Simulation summary

Within r2SCAN+rVV10, the band of the scissor of BH2 bonded to Si (one mode per cell) at the reacting site after the step BH3(g) → BH2* + H* (at the two atoms of one dimer (bare Si and bare Si)) on clean Si(001)-2×1 (2.4 nm² cell) (remark: not checked against measurements; this method's intensities are noisy on Si and Ge, and weak ones by twofold or more; the product may have lower forms) is found to have an IR intensity per cell with the field normal to the surface of 15 km/mol.